Computed values

compound & system & method & remark & initial-state average ICOHP of the back bonds to Ir left unbroken, for surface Ir that gains 3 added N neighbors [eV] & ⟨ICOHP⟩ of intact Ir–Ir backbonds, after modification, surface Ir with 3 added N [eV] \\
\hline
N-adsorbed Ir(111) (θ = 15.7 N/nm², initially adsorbate-free surface) & 0.76 nm² cell & r2SCAN+rVV10 & a rebuilt layer, which a real surface needn't reach; from a provisional projection & -1.56 & -0.93 \\